Task: estimate the optB88-vdW//rev-vdW-DF2 result for CH3CHOH adsorbed on Ru(0001) precovered with 1,5-cyclooctadiene at 1.3 molecules per nm² (1.59 nm² cell, cod: 1,5-cyclooctadiene) (remark: the same calculation in rev-vdW-DF2 missed its lab check on clean surfaces).
Answer: E_f [CH4(g)/H2O(g)/H2(g) reference] 1.37 eV

Task: estimate the r²SCAN+rVV10//rev-vdW-DF2 result for C* on Ir(111) with 7.8 pre-adsorbed CO* per nm² (1.03 nm² cell) (remark: the same calculation in rev-vdW-DF2 missed its lab check on clean surfaces).
Answer: reaction energy of formation from gaseous CH4 and gaseous H2 1.88 eV and ΔE_ads relative to the clean surface (positive = weaker adsorption) 0.47 eV